Computed values

CHCHCHC(ads) → CHCHCH(ads) + C(ads) on Rh(100) | rev-vdW-DF2 (remark: not checked against measurements) | Δ<sub>r</sub>E for separately adsorbed species -0.59 eV
decomposition of surface-bound HCOOH to surface-bound HCOO and H on Ir(211) with 12.8 coadsorbed F atoms per nm², simulation cell of 1.09 nm² in the surface plane | rev-vdW-DF2 (remark: not checked against measurements) | Δ<sub>r</sub>E for separately adsorbed species 0.75 eV
Ge(111):F with one F per top Ge, etch step F(g) → F (on the site's own Ge), with none of the surface's bonds parted (the first reaction of F• near the Ge-Ge back bond of (*Ge)2GeF2; once the site has reacted with 1 F2), lateral cell area of 1.25 nm² | r2SCAN+rVV10 (remark: not checked against measurements; an adsorbed atom starts beneath the surface; its electronic state is in doubt) | ΔE from the separated reactants to the product -3.10 eV